r2SCAN+rVV10 run on C10H10BCl2F4Mo (Pmmn) finished: quadrupole coupling size (B) = 0.049 MHz, highest NQR line (B) = 0.027 MHz, field gradient Vzz (Cl) = 18.6 ×10²¹ V/m², field gradient's asymmetry (Cl) = 0.24, quadrupole coupling size (Cl) = 36.8 MHz, highest NQR line (Cl) = 18.6 MHz
DFT-r2SCAN run on Nb₂Rh₄Zn₃ (C2/m) finished: states at the Fermi level per eV per atom of its element (Nb 4d) = 0.59, states at the Fermi level per eV per atom of its element (Rh 4d) = 0.38, states at the Fermi level per eV per atom of its element (Zn 3d) = 0.010
DFT-r2SCAN run on Hf6PtSb2 (P-62m) finished: resistivity times mean free path along worst axis = 92.9 ×10⁻¹⁶ Ω m²
r2SCAN+U run on BiNiTaO6 (P42nm) finished: nearest neighbours (Ta–O) = 1.96 Å, nearest neighbours (Ni–O) = 2.06 Å, nearest neighbours (Bi–O) = 2.09 Å